Computed values

According to HSE06, GaPbIO6 in P312 (+0.5% biaxial strain in the (0001) plane) has a theoretical E_g of 3.01 eV.

At the PBEsol level, Ir3 Mg1 in No. 65 shows an atomic volume of 14.3 A^3/atom.